r²SCAN+rVV10 run on PtAl₂ (I4/mcm, no. 140) finished: computed band gap = 0.00 eV; vs expt.: PtAl2 (Fm-3m): band gap 0 eV (a metal, no gap)
HSE06 hybrid DFT run on Al₅Ag (C2/m, no. 12) finished: computed band gap = 0.00 eV
r2SCAN meta-GGA run on CuPd₃Fe₂ (P4/mmm, no. 123) finished: density of states within about 0.2 eV of the Fermi level = 0.639 states/eV per atom, spin polarisation near the Fermi level = -60.91 %, largest spin moment on one atom = 3.320 μB
r2SCAN meta-GGA run on CdPb₃Se₄ (C2/m, no. 12), -2.25% isotropic strain within the (010) plane finished: energy relative to the unstrained cell = 8.022 meV/atom, mean in-plane stress, positive in tension = -2.112 GPa
DFT (PBEsol) run on SnZr₄C₂Sb (P6̄m2, no. 187) finished: elastic constant C33 = 245.7 GPa, elastic constant C44 = 104.4 GPa, Poisson's ratio (Hill average) = 0.282, longitudinal speed of sound in a polycrystal = 5.640 km/s, transverse speed of sound in a polycrystal = 3.105 km/s, elastic Debye temperature = 396.5 K
PET-OMAD-S (machine-learned potential) run on CsKPdH2 (I4mm) (remark: without LO-TO splitting) finished: top optical phonon = 1672 cm-1
DFT (PBEsol) run on Hg₅BeSe₄Te₂ (P3m1, no. 156) finished: lowest optical phonon at the zone centre (negative if imaginary) = 14.12 cm⁻¹
DFT (PBEsol) run on CsCl-type AlY finished: energy of formation = -0.44 eV/atom
PET-MAD-S 1.6 (machine-learned potential) run on Be4CdZn3Se8 (P3m1) finished: volume = 20.6 Å³/atom
SOGGA run on ZrTa₃C₄ (Pmmm, no. 47) finished: volume = 11.3 Å³/atom
r2SCAN meta-GGA run on ordered Mg₀.₇₅Hg₀.₂₅S (P4̄3m, no. 215), at 4 GPa finished: volume = 22.0 Å³/atom
DFT (PBEsol) run on NbAgRb₂O₄ (I4̄2m, no. 121) finished: hole mass (harmonic mean over directions) = 1.929 m_e